First-principles data

According to r2SCAN meta-GGA, In<sub>3</sub>AlNAs<sub>3</sub> (Cm, No. 8) has a frequency of the lowest Γ-point optical mode (negative values denote imaginary frequencies) of 43.10 cm-1.
According to HSE06 hybrid DFT, SnZnTe<sub>2</sub> (R3m, No. 160) has a m<sub>e</sub>* of 0.26 m_0.